Simulation summary

rev-vdW-DF2 predicts that Cl abstraction from adsorbed cyclo[C(CH$_2$CH$_3$)(SiCl)CHCHCHCH] giving adsorbed cyclo[C(CH$_2$CH$_3$)(Si)CHCHCHCH] and adsorbed Cl on Ni-terminated δ-Ni$_2$Si(100) (b < a < c setting) (remark: this method missed its lab check) has a forward activation barrier from the adsorbed reactant of 0.39 eV.
r²SCAN+rVV10 gives the band of the antisymmetric Si-H stretch of SiH3 bonded to Si (2 modes per cell) at the reacting site after the step SiH4(g) → SiH3* + H* (at the two atoms of one dimer (bare Si and bare Si)) on pristine Si(001)(2×1) (lateral cell size 2.4 nm²) (remark: not checked against measurements; this method's intensities are noisy on Si and Ge, and weak ones by twofold or more; the product may have lower forms) an out-of-plane IR intensity per cell of 15 km/mol.
PBEsol + transition-state theory with r²SCAN vibrations gives the Al vacancy on Al-terminated D023 Al3Zr(112) (ideal cut, lowest-energy termination) (remark: the same calculation in r2SCAN missed its lab check on pure metals' adatoms) a log10 of the defect diffusion coefficient along [$\bar{1}$10] in cm²/s at 300 °C of -8.1, a log10 of the surface-layer thickness–diffusivity product for mass transport (δD, cm^3 s^-1), 100 °C, along [$\bar{1}$10], at exact stoichiometry of -36.1, a log10 of the surface-layer thickness–diffusivity product for mass transport (δD, cm^3 s^-1), 300 °C, along [$\bar{1}$10], at exact stoichiometry of -26.8 and a log10 of the surface-layer thickness–diffusivity product for mass transport (δD, cm^3 s^-1), 400 °C, along [$\bar{1}$10], at exact stoichiometry of -24.2.
LDA on rescaled PBEsol geometries gives the (601) surface of TiN (space group Fm-3m) (unreconstructed, vicinal to (100)) (remark: not checked against measurements) a surface energy of 2.00 J/m^2.
ωB97M-V//ωB97X-D3(BJ) predicts that the gas-phase dissociative electron attachment e⁻ + Rh(PF3)2 → Rh(PF3)⁻ + PF3 (remark: not checked against measurements) has a thermochemical onset at 0 K of 0.18 eV.
PBEsol ΔSCF on r²SCAN+rVV10 geometries predicts that a C atom (in C3H9Si; bonded to 3 H and Si) of reacted SiHMe3 (split into C3H9Si (on Ru) and H (on Ru)) on clean Ru(0001) (θ = 0.99 nm⁻²) (remark: not checked against measurements; other products may be lower) has a core-level C 1s binding-energy shift (relative to C bonded to 3 H and Si in gaseous SiHMe3, after adding the adsorbate-free surface's work function) of -1.21 eV.
ωB97M-V//ωB97X-D3(BJ) predicts that O loss from Zr(O)H⁺ to give ZrH⁺ in the gas phase (remark: not checked against measurements; unsure, as CCSD(T) disagrees) has a ΔE$_{diss}$(0 K) of 7.36 eV.
rev-vdW-DF2 predicts that the decomposition of surface-bound CH$_3$CHNCH$_3$ to surface-bound CH$_3$CNCH$_3$ and hydrogen adatom on Cu(111) (remark: this method missed its lab check) has a forward activation barrier from the adsorbed reactant of 0.98 eV and an E$_{TS}$ relative to the gas-phase reactant of 0.26 eV.
PBEsol ΔSCF on r²SCAN+rVV10 geometries predicts that a C atom (in C2H5S; bonded to 2 H, C and S) of reacted EtSH (split into C2H5S (on Si) and H (on Si)) on bare (010) surface of NiSi (space group Pnma, b < a and b < c) (θ = 0.89 nm⁻²) (remark: its lab check passed, but had no case like this; the thin slab distorts; the surface is metastable, as it has a lower form; other products may be lower) has a C 1s binding energy (referenced to the Fermi level, calibrated to one measured line) of 284.97 eV.
r²SCAN predicts that the point defect H$_{i}$ in baddeleyite-type HfO$_2$ (charge -1, C1 symmetry, local vibrational mode: the 2nd highest of 3) has a H→D isotope shift of the defect's harmonic vibrational frequency of -394.6 cm⁻¹ and a harmonic isotopic frequency ratio ω_H/ω$_D$ (D substituted for the H atom of the defect) of 1.392.
transition-state theory on HSE06-D3(BJ)//r²SCAN+rVV10 predicts that the reaction O-H* + MoOCl4 → O-MoOCl3* + HCl at a full inhibitor layer of (dimethylamino)trimethylsilane (bound by SiMe3(NMe2) + H* → SiC3H9* + C2H7N; 2.8 per nm²), less one molecule per cell, on a-SiO$_2$ with an OH site density of 4.1 sites/nm² (at a gas pressure of 10 Pa, in a 1.45 nm² simulation cell) (remark: not checked against measurements; one patch of a glass that a learned potential made; the slab has a lower form; with estimated vibrations) has an Arrhenius activation energy E$_a$ with the adsorbed state as initial state, T = 400 °C of 0.92 eV, a base-10 logarithm of the unimolecular rate constant from the adsorbed state in s⁻¹ at 400 °C of 5.5, a common logarithm of the rate coefficient for the reverse process (per second) at 400 °C of 9.0 and a log10 γ (γ = reaction probability per collision) at 400 °C of -6.5.
HSE06 on r²SCAN+rVV10 geometries gives Be-doped AlN in the planar-constrained layered hexagonal phase (12.5% cation substitution, compensating vacancies at 4.17% of N sites) (relaxed lattice parameters and positions (zero stress), one Al$_{42}$Be$_6$N$_{46}$ SQS, no configurational averaging) (remark: not checked against measurements) a valence-band-edge shift from the wurtzite phase, referenced to the anions of 0.98 eV and a ΔCBM vs. wurtzite, anion alignment of -0.04 eV.
r²SCAN gives an In atom (neighbours O at 2.02, 2.10, 2.11 and 2.12 Å; nearest metal Ga at 3.15 Å; 2.68 Å from the defect) at interstitial H (charge 0; as H on metal; nearest metals Zn at 1.7 Å, In at 2.1 Å, In at 2.7 Å, In at 3.1 Å and Ga at 3.3 Å) in InGaZnO$_4$ (amorphous) (remark: a learned potential made the glass; the structure isn't a minimum in HSE06; this form is never the stable one in HSE06) an integrated s spin density within the atom's PAW sphere of -0.003 electrons, a p-projected spin density integrated over the atomic PAW sphere of -0.003 electrons and a d contribution to the atomic spin moment inside the PAW sphere of -0.001 electrons.
HISS predicts that an ordinary C–C bond in the vicinity of the interface of SiO$_2$ with the polar surfaces of 4H-SiC (model 4) (1.1 Å into the 4H-SiC from interface 1, the Si face, (0001), of 4H-SiC against SiO2, total charge 0, reaction: C-C + HCl → C-Cl + H-C) (remark: one path at one site in one model; not checked against measurements) has an E$_{IS}$ relative to neutral site + HCl(g) of 1.10 eV and an E$_{FS}$ relative to neutral site + HCl(g) of 5.32 eV.
harmonic transition-state theory on rev-vdW-DF2 predicts that the reaction cyclo[CH2CH2CH2CHCH]* → cyclo[CH2CH2CHCHCH]* + H* on Si-terminated IrSi(011) (axes b < a < c) (remark: this method missed its lab check on barriers) has a log10 k$_{fwd}$ (s⁻¹) at 200 °C of 7.4, a log10 k$_{fwd}$ (s⁻¹) at 300 °C of 8.5, a log10 k$_{fwd}$ (s⁻¹) at 400 °C of 9.3, a log₁₀(k_−1/s⁻¹), reverse step, per site with θ = 1 for each reacting adsorbate, T = 300 °C of 5.5 and a log10 of the fraction of gas-phase collisions with the surface that lead to reaction at 300 °C of -0.1.
HSE06 (partly with r²SCAN force constants) + T-matrix and Boltzmann transport gives the P vacancy in cubic GaP (net charge +3 per defect, number density 1 x 10^20/cm^3, scattering by free charge carriers excluded) (remark: the same calculation in r2SCAN missed its lab check on dopants that give free carriers; the defect's scattering is probably a little low; a lower structure may have been missed; this charge state may not be the stable one) a κ$_L$ at 200 K of 39.4 W/mK, a κ$_L$ at 400 K of 23.4 W/mK and a κ$_L$ at 600 K of 17.4 W/mK.
LC-ωPBE-D3(BJ)/SMD//B3LYP-D4 gives the aqueous reaction in which the HO$_2$⁻ anion oxidizes the germanium–silicon bond of the SiGe model cluster GeH(GeH$_3$)(SiH$_3$)-SiH$_3$ (3 more waters included explicitly, 1 mol dm⁻³ etchant, oxidation proceeds stepwise) (remark: this method missed its lab check) a Gibbs free energy of association of the separated reactants into the reactant complex at 25 °C of 18.2 kJ mol⁻¹, a relative Gibbs energy of TS1 (Si-O formation, 25 °C, separated reactants taken as zero) of 38.1 kJ mol⁻¹, a Gibbs free energy change from the isolated reactants to the first intermediate, in which the bond remains intact, at 25 °C of 25.1 kJ mol⁻¹, a ΔG of IM2 relative to isolated reactants at 25 °C (bond broken, vacated site empty) of 32.9 kJ mol⁻¹, a Gibbs energy of the third transition state relative to the separated reactants (Ge-O forms and O-O breaks, 25 °C) of 86.6 kJ/mol and a ΔG of the product complex vs. separated reactants (25 °C) of -400.3 kJ mol⁻¹.
CCSD(T)//ωB97X-D3(BJ) predicts that the gas-phase dissociative ionization e⁻ + Li(Me-amd) → Li + Me-amd⁺ (rearranged) + 2 e⁻ (Me-amd: N,N'-dimethylacetamidinato) (remark: not checked against measurements) has a thermochemical onset at 0 K of 12.09 eV.
HSE gives a threefold-coordinated Si atom with one dangling bond and three Si neighbours, near the interface between SiO$_2$ and Si(001) (0.7 Å into the Si from interface 2, total charge 0, reaction: Si• + H2 → Si-H + H) (remark: one path at one site in one model; the released atom ends up bonded, not free; an end point may not be fully relaxed; this method missed its lab check) a ΔE$_{IS}$ vs. DB⁰ + H$_2$(g) of 0.04 eV and a ΔE$_{rxn}$ (separated reactants → separated products) of 1.12 eV.
r²SCAN-D4//ωB97X-D3(BJ) predicts that ion-pair production in the gas phase (e + RhHCl2 → RhCl2⁺ + H⁻ + e) (remark: not checked against measurements; a ground state's spin is unsure) has a thermochemical onset at 0 K of 11.57 eV.
rev-vdW-DF2 predicts that a parallel bilayer of WSe2 in AbA BcB stacking (at +2% biaxial strain, sites lettered from the bottom, anions in capitals) (remark: not checked against measurements) has an E$_v$ vs. top-surface vacuum level of -5.146 eV and a conduction band minimum relative to the top vacuum level of -4.083 eV.
r²SCAN gives ZrCuGa (space group P63/mmc) (remark: not checked against measurements; the lattice has imaginary phonons at 295 K in one or more functionals) an open Fermi surface sheets as a percentage of total Fermi surface area of 41 % and a S$_h$,closed/S$_{FS}$ (area ratio, closed hole pockets to total Fermi surface) of 60 %.
B2GP-PLYP-D3(BJ)//ωB97X-D3(BJ) gives dissociative electron attachment to gas-phase SnCl$_3$(NCO) yielding SnCl$_2$(NCO)⁻ + Cl (remark: not checked against measurements) a thermochemical onset at 0 K of -0.71 eV.
HSEsol gives the point defect Al$_{Si}$ in Si$_2$N$_2$O (space group Cmc2$_1$, #36) (most favourable atomic arrangement for each defect charge) (remark: not checked against measurements) an E(0/−) - E$_{VBM}$ of 0.72 eV, a linear pressure coefficient of ε(0/-1) − E$_{VBM}$ of 15 meV/GPa and a pressure coefficient of the depth of the (0/-1) charge transition level below the conduction band edge of 44 meV/GPa.
HSE06 on r²SCAN geometries gives an In atom (neighbours O at 2.07, 2.12, 2.16, 2.26, 2.29 and 2.52 Å; nearest metal Ga at 2.90 Å; 4.47 Å from the defect) at an O vacancy (charge +1; the missing O was bonded to 3 Ga; nearest metals Ga at 1.6 Å, Ga at 1.8 Å, Ga at 2.1 Å, Ga at 3.2 Å and Ga at 3.9 Å) in a-In-Ga-O (cation ratio In:Ga = 1:5) (remark: not checked against measurements; a learned potential made the glass; this method's Ga and In couplings were 30 to 70% too small in two measured radicals; the isotropic part lacks core polarization; this form is never the stable one in HSE06) a ¹¹⁵In isotropic hyperfine coupling constant of 35.1 MHz, an A$_{min}$(¹¹⁵In) (hyperfine principal value of smallest magnitude) of 33.1 MHz, a ¹¹⁵In hyperfine interaction along the principal axis of second-strongest coupling of 33.7 MHz and a principal value of A(¹¹⁵In) with the largest magnitude of 38.6 MHz.
r²SCAN+rVV10 on rescaled rev-vdW-DF2 geometries gives the Al/Ir-terminated (110) face of IrAl with one niobium atom substituted at a top-layer aluminum site (remark: the same calculation in rev-vdW-DF2 missed its lab check on pure metals) a substitution energy E$_{sub}$ (Nb on the Al site, elemental solid reference states) of 0.90 eV and an energy of the impurity at this site relative to the same kind of site 4.4 Å deep (negative means more stable here) of -0.90 eV.
r²SCAN ΔSCF predicts that an O atom (of a hydroxyl; neighbours Ga at 1.93 Å (which has 5 O), Zn at 2.12 Å (5 O), In at 2.27 Å (5 O); H at 1.017 Å; 1.02 Å from the defect) at an O vacancy holding two H (charge +2; as one H on metal and a hydroxyl; the missing O was bonded to 2 In, 1 Ga and 1 Zn; nearest metals Zn at 1.9 Å, In at 2.2 Å, Ga at 2.4 Å, In at 2.6 Å and Zn at 3.2 Å) in amorphous indium gallium zinc oxide with an atomic ratio of In:Ga:Zn = 2:1:2 (remark: a learned potential made the glass; without the cell's charged background, about 0.2 eV higher per unit of positive charge) has an O 1s binding energy relative to the average for oxygen in the defect-free film of 1.74 eV.
B2GP-PLYP-D3(BJ)//ωB97X-D3(BJ) predicts that gaseous CuH(vtms) (name: hydrido(vinyltrimethylsilane)copper) (remark: not checked against measurements; the double hybrid and the other functionals disagree) has a vertical ionization energy of 9.19 eV.
RPBE//rev-vdW-DF2 predicts that dissociation of adsorbed SiFI$_2$ into adsorbed SiFI and an adsorbed I atom on Si-terminated MnP-type RhSi(011) (axes b < a < c) (remark: no saddle was found on the path) has a peak energy of the proposed reaction pathway with respect to the adsorbed reactant of 0.00 eV.
rev-vdW-DF2 predicts that Ni(CO)$_3$* on Al/Ni-terminated NiAl(110) precovered with 5.3 Al(CH$_3$)/nm² (simulation cell of 0.94 nm² in the surface plane) (remark: this method missed its lab check on clean surfaces) has a formation energy taking Ni(s), CH$_4$(g), H$_2$O(g) and H$_2$(g) as the reference states of 4.73 eV and a weakening of adsorption relative to the clean surface (positive if weaker) of 0.20 eV.
r²SCAN predicts that La on Hf's site in a stack of monoclinic HfO2(010) between TiN(001) electrodes with 3.7 more O per nm² (10.8 Å from the electrode's outer plane at interface 2, in the monoclinic HfO2, at a site bonded to 7 O, 9.4×10¹³ per cm²) (remark: one site in one model) has a defect charge state in electronic equilibrium with the electrode of -1 e, a number of electrons transferred from the defect to the electrode (Bader) of -0.41, a q$_B$(La), the net Bader charge of 2.14 e and a distance from the La atom to its nearest bonded neighbour, O of 2.24 Å.
r²SCAN gives W on Ti's site in amorphous Ti42Si8N50 (mean over sites) (remark: a learned potential made the glass) a W Bader charge of 1.44 e, a V$_B$(W) of 14.0 Å^3, a magnetic moment of the tungsten atom, m(W) of 0.0 μ_B and a NN distance around W of 2.01 Å.